DFT results

r2SCAN meta-GGA gives Ti2TaNb [Pmm2] (1 + 1 superlattice) an enthalpy of formation of 0.06 eV/atom.
r2SCAN meta-GGA predicts that In4SeS [R-3m] ((2,2) superlattice) has an enthalpy of formation of -0.38 eV/atom.